Computed values

WC run on Ba2PdCuAl6 in R-3m, La substituting for Ba, 1 in 8 finished: density of electronic states g(E) within roughly 0.4 eV on either side of the Fermi level = 0.339 states/eV per atom
rev-vdW-DF2 run on Zr6Sn2O in P4/mnc, neutral Sn-on-Zr antisite (14-fold site), 36-atom cell, from the pure elements (remark: doubtful: it includes the strain energy of another functional's geometry) finished: formation energy = 1.15 eV
r2SCAN run on MgIr8 (110) surface in I4/mmm, thickness t = 11.5 Å finished: WF = 5.45 eV
PBEsol run on TiTa5Al2C4 in P-3m1 finished: bulk elastic modulus = 226 GPa
PBEsol run on PtNiAl3 in P3m1 finished: volume per atom = 14.7 Å³ per atom
HSE06 run on Hf2Nb2CN3 in P4/mmm, neutral vacant C site (VC), 32-atom supercell finished: density of electronic states g(E) within roughly 0.4 eV on either side of the Fermi level = 0.325 states/eV per atom
N12 run on HfTi2Mo9 in Immm finished: volume per atom = 15.8 Å³ per atom
HSE06 run on AlB5N6 in C2 finished: computed minimum direct energy gap = 5.031 eV
r2SCAN run on K3YB2O6 in Pnnm, P substituting for O (site 2 of 2), 1 in 24 finished: substitution energy E_sub = 6.32 eV
r2SCAN run on UMoC2 (001) surface in Pnma, thickness t = 11.0 Å finished: ⟨dNN⟩ = 2.134 Å, slab thickness d between the centres of the outermost atoms = 10.30 Å, minimum atomic pair distance r_min = 1.972 Å
PET-OMat-S (machine-learned potential) run on Hf2CoCu3Al2 in P3m1, neutral vacant Al site (VAl) (next to 3 Co and 3 Cu), 32-atom supercell, referenced to the pure elements finished: formation energy = 3.08 eV
N12 run on Ag4Zn in C2/m, Cu substituting for Ag (next to 8 Ag and 4 Zn), 1 in 28 finished: density of electronic states g(E) within roughly 0.4 eV on either side of the Fermi level = 0.262 states/eV per atom